oxovanadium(V) phosphate (VPO5) (P4/nmm), 2D sheet, number of layers: 2 by HISS → VBM depth below vacuum 9.5 eV